With non-SCC DFTB (tight binding), we obtain for 6H-SiC (initialized in form 1 of P63mc) (remark: doubtful: it includes the strain energy of another functional's geometry) an energy per atom referenced to the P3m1 structure of -734.1 meV/atom.